Relaxed structures from a DFT study of interstitial H near the interface of amorphous HfO2 on amorphous In2O3

They can include metastable forms and reference structures, such as a clean host or a free molecule. Learned potentials proposed many of the starting structures, and made any amorphous part.

A periodic cell (HHf40In52O158, charge +1), relaxed in r2SCAN:
251
Lattice="11 0 0 0 11 0 0 0 26.2338" pbc="T T T"
O 10.884 9.505 0.017
Hf 7.716 8.154 0.232
Hf 5.601 5.484 0.345
O 9.525 7.168 0.282
O 5.83 9.477 0.274
O 10.992 4.583 0.413
O 3.906 6.451 0.522
In 9.833 0.244 0.647
O 1.065 0.846 0.572
In 1.814 5.702 0.571
O 7.729 0.886 0.755
O 2.721 3.692 0.997
O 2.792 9.69 1.118
In 5.725 0.35 1.409
In 0.762 2.921 1.421
In 4.306 8.293 1.414
O 3.778 1.284 1.603
O 6.512 7.181 1.649
O 8.663 9.356 1.681
O 9.904 1.998 1.904
In 10.726 8.329 1.903
In 7.925 2.871 2.057
O 5.583 4.606 2.119
O 1.522 7.253 2.073
In 2.123 0.159 2.461
O 6.099 2.021 2.658
In 4.19 3.072 2.709
O 1.009 4.756 2.9
O 8.248 4.719 3.059
O 0.2 10.188 3.062
O 5.621 10.17 3.243
O 1.367 1.958 3.296
In 7.486 9.184 3.347
O 4.26 7.498 3.394
In 6.488 5.944 3.465
In 10.151 5.344 3.617
In 2.362 6.438 3.783
O 10.04 7.468 3.755
In 10.289 1.438 3.929
O 8.249 1.989 4.102
O 3.502 4.511 4.18
O 7.157 7.577 4.512
O 2.672 10.553 4.505
In 6.333 0.944 4.582
O 4.339 1.989 4.659
In 1.58 3.605 4.662
O 10.433 3.429 4.793
In 4.23 9.041 4.854
In 0.78 9.572 5.026
O 7.883 10.427 4.959
O 2.237 8.041 5.278
O 6.4 4.999 5.418
In 8.272 3.587 5.496
O 1.27 5.592 5.555
O 10.71 0.456 5.695
O 9.208 5.492 5.662
In 8.951 7.52 5.663
In 4.79 3.698 5.827
In 3.194 0.855 6.139
O 6.684 2.376 6.236
O 5.087 10.671 6.182
O 1.833 2.544 6.439
O 10.363 8.888 6.482
O 4.604 7.896 6.646
In 8.983 10.548 6.675
In 10.749 4.91 6.968
In 2.612 6.722 6.984
In 6.007 6.323 7.142
O 4.164 5.182 7.24
O 7.564 7.88 7.193
O 9.631 3.086 7.43
In 0.322 1.574 7.524
O 4.205 2.313 7.48
O 1.877 10.875 7.616
In 5.998 1.348 7.894
In 5.71 9.312 7.883
O 1.548 4.996 8.11
O 7.395 10.741 8.102
O 10.05 6.426 8.274
O 10.113 0.096 8.404
In 2.961 3.602 8.533
O 7.275 5.131 8.583
O 1.684 7.685 8.578
In 0.376 9.28 8.557
O 4.708 10.932 9.043
In 8.25 7.143 9.08
O 5.941 7.636 9.133
O 1.504 2.146 9.348
In 8.703 3.477 9.325
In 2.665 0.335 9.606
O 6.633 2.357 9.624
In 0.664 6.048 9.657
O 9.552 8.845 9.688
O 10.44 4.348 10.018
In 8.604 10.782 10.003
O 4.06 4.172 10.165
In 6.047 4.469 10.172
O 1.326 9.981 10.436
O 9.33 1.765 10.629
In 5.566 0.824 10.897
O 6.663 10.008 10.909
In 0.365 2.832 11.064
O 7.907 7.27 11.195
In 5.714 7.995 11.193
O 7.847 4.251 11.279
O 3.607 7.427 11.315
O 3.585 1.133 11.355
O 0.453 7.11 11.408
O 1.701 4.67 11.504
O 5.742 5.874 11.754
In 9.676 8.238 11.771
In 1.974 8.566 11.803
In 3.664 5.377 11.926
O 8.999 10.247 12.112
In 8.297 2.578 12.399
O 6.703 1.23 12.552
O 0.964 1.552 12.714
In 7.664 5.805 12.772
O 10.249 3.632 12.858
In 0.233 5.443 12.851
In 3.033 2.26 13.052
O 4.494 3.684 13.124
O 0.171 9.005 13.238
O 5.829 8.705 13.26
In 7.183 10.299 13.258
In 10.53 10.993 13.26
O 9.514 6.742 13.373
O 3.023 9.035 13.547
O 9.266 1.554 13.989
O 7.261 3.649 14.137
O 3.96 6.045 14.125
O 1.65 3.849 14.197
O 3.649 0.994 14.591
Hf 0.139 2.617 14.612
O 6.698 6.178 14.6
O 0.829 6.385 14.616
Hf 4.42 8.028 14.598
Hf 5.406 4.385 14.795
In 2.213 10.424 14.846
O 8.782 9.199 14.897
Hf 10.459 7.91 14.992
O 0.486 0.525 15.103
O 6.965 0.382 15.187
Hf 2.413 5.462 15.507
Hf 7.96 2.284 15.555
O 9.726 3.674 15.618
O 1.09 8.813 15.738
O 3.631 3.877 15.936
O 5.95 8.335 15.994
O 3.835 9.736 16.035
Hf 4.93 0.692 16.151
O 5.922 2.63 16.199
O 9.314 6.521 16.252
O 3.285 7.174 16.261
Hf 7.258 6.856 16.489
O 9.194 1.017 16.58
O 0.941 2.431 16.582
H 5.754 9.078 16.607
Hf 8.236 10.229 16.597
O 5.755 5.395 16.708
O 10.181 9.784 17.241
Hf 9.449 4.726 17.283
O 1.71 5.054 17.35
Hf 2.306 8.554 17.348
O 8.044 3.277 17.437
O 6.138 10.509 17.371
Hf 0.111 0.741 17.458
O 3.724 1.215 17.616
Hf 2.584 3.121 17.65
O 7.947 8.436 17.699
O 1.676 10.468 17.814
Hf 6.263 4.031 18.006
O 0.698 7.499 18.12
O 7.708 5.66 18.227
O 4.425 3.475 18.551
O 10.625 4.457 18.806
O 8.313 10.593 18.823
Hf 10.068 8.603 18.896
O 1.527 1.676 18.964
O 10.111 1.571 19.076
O 3.234 9.05 19.168
Hf 6.55 9.709 19.159
O 5.878 7.841 19.341
Hf 2.964 0.169 19.37
Hf 1.228 5.832 19.364
O 2.148 3.906 19.624
O 3.162 6.278 19.558
O 9.031 7.25 19.929
O 4.995 10.793 19.898
O 6.162 4.502 20.076
Hf 0.262 2.94 20.15
Hf 7.16 6.426 20.241
O 10.484 9.953 20.276
Hf 8.926 0.648 20.451
Hf 4.114 3.687 20.526
Hf 4.035 7.679 20.503
O 7.205 1.839 20.628
O 0.472 7.494 20.591
O 3.682 1.73 20.799
O 7.165 10.248 21.105
O 0.318 4.95 21.173
O 1.953 10.755 21.195
O 8.461 5.152 21.295
O 9.593 2.52 21.363
O 5.492 6.695 21.505
Hf 5.64 0.807 21.575
Hf 0.869 9.127 21.761
Hf 7.471 3.52 21.86
Hf 9.908 6.558 21.852
O 1.11 2.49 21.995
O 3.212 4.739 21.974
O 7.812 7.598 22.029
O 2.78 8.077 22.023
O 5.385 2.884 22.166
O 9.316 0.15 22.399
O 10.021 8.549 22.652
O 4.263 10.932 22.735
Hf 2.487 1.083 22.822
Hf 8.056 9.578 22.903
Hf 1.334 4.466 23.016
O 6.471 4.82 23.196
O 0.685 6.496 23.171
Hf 10.24 1.802 23.305
Hf 6.475 6.838 23.4
O 6.784 0.356 23.536
O 8.222 2.807 23.543
Hf 4.45 4.415 23.619
O 6.166 8.863 23.655
O 0.822 0.603 23.806
O 3.01 2.835 23.815
O 1.172 9.053 23.831
O 9.258 6.291 23.911
O 4.554 6.46 23.95
O 10.772 3.677 24.002
Hf 2.626 7.324 24.008
O 2.506 5.241 24.506
Hf 5.032 10.322 24.555
Hf 10.477 7.89 24.701
O 8.587 9.027 24.818
O 3.144 0.451 24.869
O 3.53 8.927 24.92
O 9.373 1.145 25.042
Hf 7.439 1.786 25.124
In 9.408 4.751 25.336
O 6.9 6.569 25.422
O 4.996 3.897 25.507
O 5.489 1.142 25.606
O 1.279 7.366 25.605
Hf 1.792 10.111 25.572
In 3.554 2.26 25.885
O 7.832 3.622 26.206

A periodic cell (HHf40In52O158, charge +1), relaxed in r2SCAN:
251
Lattice="11 0 0 0 11 0 0 0 26.2338" pbc="T T T"
O 10.865 9.513 0.037
Hf 7.691 8.18 0.225
Hf 5.56 5.508 0.323
O 9.499 7.154 0.264
O 5.838 9.494 0.262
O 10.957 4.601 0.457
O 3.87 6.48 0.535
In 9.809 0.253 0.638
O 1.062 0.845 0.587
In 1.783 5.715 0.623
O 7.715 0.901 0.754
O 2.708 3.701 1.003
O 2.791 9.69 1.153
In 5.722 0.363 1.4
In 0.756 2.92 1.417
In 4.325 8.311 1.428
O 3.777 1.293 1.603
O 6.493 7.226 1.666
O 8.67 9.359 1.669
O 9.906 1.999 1.894
In 10.72 8.348 1.914
In 7.927 2.876 2.045
O 5.576 4.63 2.098
O 1.504 7.271 2.116
In 2.133 0.17 2.478
O 6.099 2.036 2.653
In 4.194 3.085 2.7
O 1.029 4.766 2.907
O 8.23 4.7 3.119
O 0.206 10.196 3.085
O 5.622 10.153 3.211
O 1.37 1.964 3.296
In 7.486 9.162 3.328
O 4.274 7.475 3.396
In 6.446 5.97 3.461
In 10.16 5.336 3.603
O 10.007 7.448 3.726
In 2.373 6.439 3.805
In 10.297 1.419 3.917
O 8.266 1.972 4.073
O 3.514 4.515 4.175
O 7.154 7.582 4.531
O 2.701 10.545 4.499
In 6.355 0.935 4.554
O 4.335 1.991 4.636
In 1.596 3.595 4.666
O 10.444 3.424 4.773
In 4.26 9.037 4.836
O 7.938 10.422 4.9
In 0.824 9.576 5.038
O 2.257 8.034 5.3
In 8.274 3.619 5.415
O 6.402 5.021 5.402
O 1.311 5.571 5.58
In 8.97 7.514 5.64
O 10.762 0.463 5.691
O 9.244 5.487 5.69
In 4.808 3.697 5.803
In 3.232 0.847 6.126
O 5.144 10.689 6.123
O 6.698 2.415 6.173
O 1.858 2.544 6.459
O 10.399 8.865 6.463
O 4.657 7.901 6.585
In 9.049 10.544 6.619
In 10.795 4.868 6.981
In 2.655 6.707 7.004
In 6.027 6.314 7.127
O 4.189 5.161 7.241
O 7.622 7.856 7.226
O 4.248 2.299 7.446
O 9.695 3.041 7.44
In 0.359 1.546 7.543
O 1.912 10.839 7.59
In 6.047 1.329 7.805
In 5.804 9.301 7.839
O 7.464 10.765 7.971
O 1.583 4.976 8.148
O 10.217 6.453 8.238
O 10.188 0.027 8.393
In 2.967 3.546 8.486
O 7.334 5.093 8.563
In 0.429 9.197 8.567
O 1.807 7.657 8.651
O 4.73 10.903 8.925
In 8.412 7.047 9.014
O 5.782 7.526 8.991
In 8.723 3.397 9.316
O 1.546 2.098 9.383
In 2.7 0.257 9.567
O 6.674 2.31 9.554
In 0.73 6.016 9.727
O 9.649 8.774 9.703
In 8.713 10.732 9.95
O 10.415 4.359 10.006
In 6.051 4.405 10.101
O 4.061 4.066 10.152
O 1.389 9.92 10.476
O 6.798 9.904 10.497
O 9.387 1.734 10.634
In 5.686 0.66 10.759
In 5.892 7.929 10.967
In 0.375 2.87 11.074
O 7.983 7.151 11.069
O 3.709 0.862 11.323
O 7.805 4.142 11.274
O 1.649 4.696 11.514
O 0.508 7.11 11.485
O 5.727 5.825 11.677
O 3.731 7.41 11.707
In 9.695 8.203 11.81
In 3.646 5.231 11.904
In 2.001 8.571 11.929
O 9.078 10.234 12.075
O 6.755 1.091 12.446
In 8.305 2.504 12.42
O 1.039 1.596 12.724
In 7.689 5.726 12.687
O 10.212 3.618 12.865
O 6.13 8.693 12.914
In 3.159 1.948 12.975
In 0.211 5.468 12.988
O 4.406 3.544 13.09
In 10.622 10.998 13.249
O 0.189 9.005 13.346
O 9.455 6.724 13.367
In 7.346 10.318 13.363
O 3.178 9.035 13.645
Hf 4.701 7.716 13.886
O 9.267 1.488 14.026
O 7.188 3.492 14.176
O 3.823 5.864 14.163
O 1.451 4.02 14.284
O 6.484 6.091 14.352
O 3.743 0.886 14.64
Hf 0.099 2.631 14.632
Hf 5.296 4.228 14.796
O 0.709 6.467 14.803
O 8.601 9.201 14.79
In 2.306 10.345 14.958
O 0.568 0.536 15.121
O 6.917 0.356 15.215
Hf 10.38 8.013 15.201
Hf 7.915 2.236 15.637
Hf 2.313 5.45 15.569
O 5.429 8.079 15.648
O 9.652 3.634 15.672
O 1.15 8.843 15.833
O 3.506 3.806 15.941
O 9.058 6.526 16.169
O 5.856 2.627 16.264
Hf 6.966 6.903 16.298
Hf 4.873 0.645 16.358
H 4.174 7.399 16.365
O 9.203 0.892 16.635
O 0.891 2.473 16.614
O 5.664 5.34 16.597
O 3.268 7.06 16.615
O 3.622 9.965 16.612
Hf 8.139 10.147 16.593
O 9.908 9.128 16.99
Hf 9.318 4.811 17.276
O 1.658 5.047 17.419
Hf 0.079 0.87 17.495
O 7.993 3.281 17.482
O 7.267 8.507 17.466
Hf 2.269 8.638 17.494
O 6.327 10.954 17.579
Hf 2.532 3.147 17.719
O 3.606 1.298 17.751
Hf 6.205 4.058 18.002
O 7.541 5.722 18.183
O 0.692 7.453 18.161
O 1.204 10.335 18.187
O 4.351 3.607 18.566
O 10.521 4.516 18.806
O 8.528 10.25 18.853
O 1.431 1.719 19
Hf 10.184 8.7 19.007
O 10.01 1.613 19.078
Hf 6.527 9.715 19.131
Hf 1.187 5.848 19.385
O 3.088 9.071 19.364
Hf 2.873 0.193 19.467
O 5.773 7.908 19.476
O 2.079 3.919 19.688
O 3.128 6.264 19.666
O 8.983 7.354 19.808
O 4.926 10.772 19.917
O 6.143 4.51 20.081
Hf 0.168 2.999 20.17
Hf 7.12 6.462 20.201
Hf 8.907 0.602 20.472
Hf 4.067 3.747 20.548
O 10.49 10.047 20.462
O 7.18 1.837 20.61
O 0.421 7.566 20.632
Hf 3.996 7.674 20.605
O 3.638 1.764 20.794
O 7.164 10.284 21.059
O 0.251 5.001 21.197
O 8.418 5.208 21.271
O 1.933 10.806 21.287
O 9.536 2.541 21.37
Hf 5.595 0.83 21.541
O 5.481 6.635 21.553
Hf 7.444 3.538 21.828
Hf 0.86 9.168 21.849
Hf 9.856 6.616 21.867
O 1.049 2.538 22.025
O 3.168 4.765 22.017
O 7.801 7.644 21.988
O 5.352 2.912 22.144
O 2.752 8.077 22.13
O 9.238 0.208 22.438
O 9.996 8.591 22.702
O 4.239 10.981 22.75
Hf 2.449 1.129 22.868
Hf 8.013 9.608 22.915
Hf 1.282 4.512 23.043
O 6.47 4.801 23.23
O 0.602 6.522 23.228
Hf 10.203 1.848 23.314
Hf 6.52 6.815 23.396
O 6.755 0.347 23.539
O 8.175 2.803 23.521
Hf 4.436 4.436 23.63
O 6.142 8.851 23.643
O 0.778 0.632 23.822
O 2.991 2.865 23.847
O 9.15 6.329 23.89
O 1.157 9.071 23.901
O 10.716 3.727 24.03
O 4.581 6.457 24.021
Hf 2.633 7.336 24.09
O 2.477 5.263 24.528
Hf 5.022 10.338 24.543
Hf 10.457 7.909 24.721
O 8.562 9.063 24.83
O 3.119 0.46 24.885
O 3.531 8.941 24.967
O 9.352 1.187 25.056
Hf 7.418 1.816 25.118
In 9.376 4.826 25.374
O 6.894 6.579 25.444
O 4.979 3.901 25.517
O 5.474 1.154 25.6
O 1.253 7.373 25.65
Hf 1.787 10.125 25.621
In 3.547 2.27 25.893
O 7.821 3.641 26.209

A periodic cell (HHf40In52O158, charge +1), relaxed in r2SCAN:
251
Lattice="11 0 0 0 11 0 0 0 26.2338" pbc="T T T"
O 10.882 9.509 0.027
Hf 7.707 8.174 0.221
Hf 5.565 5.51 0.326
O 9.514 7.156 0.257
O 5.848 9.492 0.251
O 10.987 4.59 0.436
O 3.88 6.485 0.531
In 9.831 0.254 0.621
O 1.076 0.842 0.575
In 1.797 5.719 0.616
O 7.735 0.893 0.737
O 2.724 3.701 0.994
O 2.806 9.685 1.136
In 5.738 0.362 1.39
In 0.774 2.919 1.422
In 4.344 8.313 1.442
O 3.787 1.288 1.592
O 6.499 7.223 1.662
O 8.675 9.348 1.672
O 9.919 1.993 1.887
In 10.719 8.343 1.917
In 7.943 2.872 2.042
O 5.577 4.627 2.098
O 1.504 7.268 2.111
In 2.143 0.16 2.471
O 6.111 2.033 2.641
In 4.198 3.077 2.7
O 1.036 4.761 2.907
O 8.255 4.714 3.064
O 0.21 10.194 3.085
O 5.63 10.149 3.199
O 1.385 1.956 3.295
In 7.488 9.149 3.332
O 4.263 7.48 3.404
In 6.489 5.939 3.459
In 10.166 5.328 3.618
O 10.014 7.446 3.74
In 2.368 6.432 3.807
In 10.302 1.401 3.907
O 8.268 1.97 4.074
O 3.513 4.499 4.184
In 6.358 0.926 4.549
O 7.155 7.565 4.53
O 2.697 10.534 4.498
O 4.349 1.974 4.635
In 1.589 3.591 4.675
O 10.444 3.405 4.753
In 4.252 9.021 4.856
O 7.927 10.411 4.911
In 0.816 9.569 5.046
O 2.252 8.025 5.31
O 6.423 4.989 5.405
In 8.308 3.57 5.476
O 1.292 5.565 5.585
O 10.745 0.451 5.693
O 9.249 5.469 5.693
In 8.966 7.498 5.654
In 4.819 3.68 5.806
In 3.227 0.836 6.124
O 5.131 10.658 6.133
O 6.705 2.374 6.191
O 1.853 2.536 6.466
O 10.39 8.857 6.474
O 4.644 7.875 6.619
In 9.029 10.529 6.636
In 10.78 4.891 7.025
In 2.646 6.696 7.012
In 6.029 6.29 7.134
O 4.19 5.145 7.242
O 7.606 7.84 7.221
O 4.243 2.282 7.446
O 9.665 3.041 7.412
In 0.351 1.531 7.541
O 1.905 10.832 7.585
In 6.033 1.3 7.823
In 5.785 9.275 7.857
O 7.446 10.728 8.012
O 1.586 4.989 8.152
O 10.168 6.466 8.283
O 10.167 0.026 8.401
In 2.956 3.535 8.482
O 7.317 5.081 8.562
In 0.393 9.182 8.583
O 1.785 7.654 8.655
O 4.729 10.881 8.951
In 8.34 7.068 9.062
O 5.851 7.535 9.055
In 8.711 3.392 9.312
O 1.541 2.084 9.378
In 2.69 0.242 9.566
O 6.667 2.293 9.566
In 0.719 6.018 9.744
O 9.606 8.783 9.725
O 10.441 4.317 9.934
In 8.684 10.734 9.978
In 6.043 4.384 10.107
O 4.049 4.033 10.154
O 1.367 9.916 10.471
O 9.378 1.732 10.635
O 6.784 9.92 10.639
In 5.666 0.675 10.795
In 0.381 2.871 11.069
O 7.933 7.179 11.133
In 5.802 7.918 11.065
O 3.683 0.855 11.333
O 7.826 4.16 11.26
O 1.633 4.715 11.49
O 0.472 7.125 11.494
O 5.717 5.78 11.666
O 3.691 7.399 11.744
In 9.658 8.212 11.836
In 3.64 5.225 11.9
In 1.983 8.579 11.935
O 9.054 10.252 12.106
In 8.302 2.516 12.403
O 6.737 1.123 12.487
O 1.038 1.599 12.738
In 7.645 5.726 12.728
O 10.228 3.636 12.84
In 3.158 1.959 12.978
In 0.199 5.491 12.989
O 5.936 8.703 13
O 4.454 3.504 13.089
In 10.587 0.009 13.28
In 7.256 10.271 13.329
O 9.428 6.726 13.392
O 0.159 9.014 13.356
O 3.119 9.088 13.652
O 9.293 1.555 14.026
O 3.83 5.805 14.064
Hf 4.557 7.735 14.149
O 7.232 3.612 14.158
O 1.484 4.05 14.245
O 6.413 6.184 14.396
Hf 0.135 2.672 14.609
O 3.738 0.902 14.671
Hf 5.299 4.3 14.769
O 0.677 6.474 14.821
O 8.613 9.251 14.779
In 2.304 10.395 14.991
O 0.565 0.568 15.133
O 6.951 0.44 15.191
Hf 10.386 8.054 15.191
Hf 2.341 5.519 15.546
Hf 7.985 2.303 15.6
O 9.695 3.695 15.656
O 5.671 8.382 15.659
O 1.152 8.893 15.818
O 3.546 3.84 15.93
O 3.253 7.259 16.126
O 5.907 2.694 16.236
O 9.052 6.585 16.185
Hf 4.994 0.819 16.3
Hf 6.976 6.973 16.332
H 4.585 9.221 16.271
O 3.853 9.885 16.544
O 9.217 0.936 16.621
O 0.917 2.506 16.601
O 5.664 5.404 16.625
Hf 8.143 10.198 16.567
O 9.955 9.237 16.982
Hf 9.338 4.856 17.266
O 1.756 5.105 17.418
Hf 2.29 8.479 17.417
Hf 0.133 0.863 17.451
O 8.017 3.33 17.459
O 7.406 8.521 17.544
O 6.325 10.942 17.546
O 3.639 1.278 17.673
Hf 2.569 3.171 17.685
Hf 6.233 4.11 17.999
O 1.435 10.389 17.968
O 0.672 7.454 18.123
O 7.569 5.75 18.206
O 4.399 3.561 18.555
O 10.569 4.528 18.765
O 8.539 10.306 18.849
O 1.472 1.714 18.97
Hf 10.138 8.691 18.974
O 10.057 1.61 19.056
Hf 6.56 9.722 19.121
O 3.118 9.052 19.265
Hf 2.906 0.165 19.397
Hf 1.203 5.849 19.385
O 5.795 7.913 19.444
O 3.139 6.325 19.565
O 2.115 3.928 19.663
O 8.987 7.358 19.836
O 4.944 10.755 19.903
Hf 0.204 2.991 20.14
O 6.149 4.525 20.082
Hf 7.123 6.472 20.219
Hf 8.931 0.627 20.446
O 10.557 10.045 20.371
Hf 4.098 3.712 20.536
O 7.201 1.838 20.591
O 0.435 7.551 20.601
Hf 4.01 7.701 20.558
O 3.67 1.747 20.773
O 7.182 10.281 21.053
O 0.274 4.99 21.175
O 1.973 10.785 21.24
O 9.565 2.546 21.347
O 8.442 5.202 21.257
Hf 5.617 0.818 21.528
O 5.479 6.671 21.538
Hf 7.463 3.539 21.818
Hf 0.881 9.162 21.812
Hf 9.876 6.607 21.858
O 1.08 2.528 21.989
O 3.199 4.769 21.98
O 7.811 7.632 22
O 5.378 2.899 22.137
O 2.761 8.081 22.088
O 9.281 0.193 22.398
O 10.013 8.589 22.669
O 4.263 10.975 22.738
Hf 2.474 1.117 22.832
Hf 8.033 9.609 22.903
Hf 1.31 4.5 23.018
O 6.477 4.815 23.198
O 0.638 6.519 23.193
Hf 10.226 1.841 23.291
Hf 6.508 6.829 23.397
O 6.782 0.348 23.526
O 8.197 2.804 23.505
Hf 4.448 4.435 23.614
O 6.156 8.861 23.634
O 0.802 0.626 23.785
O 3.008 2.86 23.816
O 9.198 6.321 23.888
O 1.167 9.068 23.875
O 10.745 3.716 24.005
O 4.58 6.462 24.002
Hf 2.635 7.334 24.058
O 2.497 5.257 24.501
Hf 5.035 10.337 24.538
Hf 10.472 7.909 24.707
O 8.577 9.053 24.816
O 3.133 0.462 24.869
O 3.538 8.943 24.937
O 9.373 1.173 25.029
Hf 7.439 1.81 25.106
In 9.403 4.81 25.361
O 6.9 6.577 25.435
O 4.991 3.909 25.503
O 5.491 1.158 25.588
O 1.268 7.366 25.627
Hf 1.804 10.12 25.603
In 3.559 2.271 25.879
O 7.848 3.627 26.194

A periodic cell (HHf40In52O158, charge -1), relaxed in r2SCAN:
251
Lattice="11 0 0 0 11 0 0 0 26.2338" pbc="T T T"
O 10.909 9.523 0.035
Hf 7.733 8.208 0.214
O 5.869 9.522 0.239
Hf 5.543 5.552 0.323
O 9.533 7.194 0.275
O 0.008 4.616 0.415
In 9.857 0.269 0.622
O 1.094 0.856 0.581
In 1.808 5.762 0.626
O 3.887 6.548 0.596
O 7.748 0.909 0.745
O 2.733 3.731 1.004
O 2.841 9.692 1.135
In 5.745 0.394 1.382
In 0.78 2.95 1.433
In 4.411 8.368 1.534
O 3.79 1.313 1.594
O 6.519 7.298 1.704
O 8.692 9.39 1.674
O 9.928 2.014 1.88
In 10.714 8.371 1.943
In 7.952 2.898 2.043
O 5.584 4.676 2.098
O 1.49 7.287 2.148
In 2.151 0.166 2.467
O 6.106 2.072 2.629
In 4.191 3.129 2.684
O 1.019 4.771 2.894
O 8.252 4.739 3.072
O 5.645 10.145 3.147
O 0.231 10.197 3.119
O 1.383 1.965 3.299
In 7.504 9.145 3.333
In 6.497 5.974 3.474
O 4.289 7.527 3.489
In 10.167 5.351 3.641
O 9.938 7.457 3.732
In 2.383 6.477 3.837
In 10.301 1.41 3.902
O 8.265 1.982 4.057
O 3.496 4.571 4.175
In 6.341 0.953 4.52
O 2.725 10.537 4.481
O 4.306 2.064 4.591
O 7.126 7.6 4.582
O 10.432 3.418 4.736
In 1.582 3.623 4.667
O 7.93 10.431 4.898
In 4.307 9.058 4.975
In 0.863 9.623 5.117
O 6.419 5.019 5.407
O 2.295 8.049 5.369
In 8.304 3.571 5.481
O 1.241 5.598 5.571
O 10.709 0.452 5.686
O 9.243 5.471 5.719
In 8.946 7.497 5.687
In 4.803 3.725 5.8
O 5.142 10.811 6.043
In 3.212 0.895 6.077
O 6.682 2.401 6.161
O 1.812 2.548 6.438
O 10.383 8.85 6.473
In 9.002 10.52 6.64
O 4.704 7.997 6.785
In 2.632 6.698 7.036
In 10.767 4.862 7.051
In 6.032 6.304 7.147
O 4.185 5.199 7.218
O 7.629 7.819 7.299
O 4.226 2.334 7.422
O 9.637 2.998 7.367
In 0.334 1.503 7.526
O 1.882 10.835 7.478
In 5.982 1.249 7.732
O 7.431 10.719 8.028
O 1.605 4.962 8.121
In 5.872 9.184 8.213
O 10.161 6.431 8.334
O 10.138 10.99 8.402
In 2.956 3.514 8.544
O 7.336 4.969 8.53
O 1.722 7.627 8.634
In 0.292 9.108 8.589
O 4.646 10.872 8.856
In 8.31 6.938 9.131
O 5.944 7.28 9.166
O 1.521 2.046 9.344
In 8.693 3.303 9.282
In 2.629 0.198 9.505
O 6.613 2.22 9.516
O 10.49 4.177 9.836
In 0.753 5.941 9.75
O 9.513 8.762 9.756
In 8.604 10.671 10.021
In 6.051 4.361 10.116
O 4.06 4.041 10.189
O 6.565 9.742 10.416
O 1.329 9.864 10.374
O 9.306 1.627 10.623
In 5.589 0.625 10.698
In 0.353 2.779 11.088
O 7.856 4.084 11.2
O 7.965 7.041 11.206
In 5.719 7.733 11.195
O 3.632 0.887 11.258
O 3.565 7.305 11.299
O 1.674 4.681 11.447
O 0.411 7.083 11.442
O 5.767 5.656 11.792
In 9.61 8.182 11.848
In 1.961 8.519 11.828
In 3.663 5.295 11.971
O 8.703 10.107 12.225
O 6.615 1.022 12.415
In 8.213 2.408 12.351
O 1.091 1.698 12.759
O 10.199 3.649 12.794
In 7.737 5.593 12.794
In 3.157 2.059 12.899
In 0.273 5.425 12.925
O 5.93 8.361 13.145
O 4.395 3.635 13.166
O 0.12 9.017 13.247
O 9.524 6.689 13.452
O 3.046 9.081 13.509
In 6.854 10.206 13.457
In 10.04 10.722 13.748
O 9.262 1.614 13.982
O 7.2 3.506 13.998
O 4.088 6.076 14.202
O 1.501 4.082 14.271
H 5.167 10.284 14.414
Hf 0.168 2.634 14.546
O 0.96 6.554 14.569
O 3.487 1.066 14.667
O 6.926 5.937 14.693
Hf 4.498 8.205 14.725
Hf 5.4 4.376 14.802
In 2.127 10.431 14.754
Hf 10.489 7.84 15.042
O 8.88 9.311 14.966
O 0.429 0.539 15.122
O 7.055 0.498 15.246
Hf 2.476 5.532 15.51
Hf 7.97 2.358 15.578
O 9.716 3.727 15.6
O 1.024 8.888 15.787
O 3.614 3.894 15.928
O 6.107 8.375 15.891
Hf 4.914 0.58 16.081
O 3.68 9.779 16.142
O 5.929 2.717 16.189
O 9.352 6.602 16.332
O 3.304 7.261 16.275
O 0.953 2.461 16.543
Hf 7.193 6.9 16.481
O 9.206 1.064 16.58
O 5.679 5.457 16.736
Hf 8.179 10.299 16.689
Hf 9.442 4.77 17.279
O 10.142 9.879 17.341
O 1.756 5.103 17.362
Hf 2.307 8.626 17.359
O 6.127 10.605 17.402
Hf 0.106 0.787 17.457
O 8.044 3.325 17.461
O 3.711 1.206 17.593
Hf 2.595 3.132 17.608
O 7.99 8.486 17.812
O 1.604 10.477 17.928
Hf 6.236 4.068 17.986
O 0.691 7.51 18.126
O 7.68 5.684 18.248
O 4.418 3.477 18.559
O 10.635 4.481 18.795
O 8.21 10.752 18.822
Hf 10.064 8.59 18.884
O 1.53 1.729 18.954
O 10.119 1.598 19.09
Hf 6.509 9.741 19.138
O 3.24 9.065 19.195
Hf 2.963 0.216 19.349
Hf 1.244 5.856 19.352
O 5.87 7.853 19.376
O 2.147 3.935 19.632
O 3.185 6.273 19.603
O 9.083 7.188 19.943
O 4.972 10.819 19.921
Hf 0.268 2.974 20.145
O 6.146 4.526 20.086
Hf 7.168 6.442 20.221
O 10.404 9.94 20.302
Hf 8.92 0.679 20.449
Hf 4.096 3.728 20.521
Hf 4.044 7.697 20.523
O 0.508 7.519 20.615
O 7.196 1.869 20.661
O 3.671 1.767 20.815
O 7.149 10.266 21.107
O 0.316 4.98 21.184
O 1.929 10.79 21.198
O 8.438 5.177 21.339
O 9.596 2.551 21.361
O 5.502 6.699 21.545
Hf 5.631 0.834 21.571
Hf 9.913 6.576 21.85
Hf 0.859 9.159 21.763
Hf 7.451 3.545 21.872
O 1.11 2.526 22.005
O 3.207 4.772 22
O 7.822 7.64 22.013
O 2.791 8.094 22.052
O 5.369 2.919 22.184
O 9.31 0.18 22.409
O 10.029 8.568 22.667
O 4.262 10.953 22.739
Hf 2.485 1.102 22.819
Hf 8.059 9.601 22.885
Hf 1.333 4.495 23.03
O 0.664 6.51 23.217
Hf 10.246 1.831 23.289
O 6.479 4.823 23.253
Hf 6.519 6.842 23.4
O 6.787 0.368 23.541
O 8.227 2.818 23.537
Hf 4.451 4.434 23.628
O 6.187 8.867 23.669
O 0.821 0.627 23.794
O 3.005 2.855 23.833
O 1.18 9.071 23.841
O 9.214 6.328 23.915
O 10.766 3.706 24.011
O 4.591 6.47 24.02
Hf 2.647 7.344 24.022
O 2.512 5.269 24.52
Hf 5.048 10.34 24.551
Hf 10.49 7.914 24.705
O 8.613 9.075 24.82
O 3.146 0.458 24.877
O 3.551 8.948 24.907
O 9.388 1.169 25.033
Hf 7.455 1.804 25.115
In 9.417 4.791 25.342
O 4.974 3.936 25.534
O 6.902 6.609 25.462
O 5.494 1.184 25.59
O 1.306 7.414 25.629
Hf 1.828 10.095 25.595
In 3.545 2.274 25.885
O 7.866 3.628 26.198
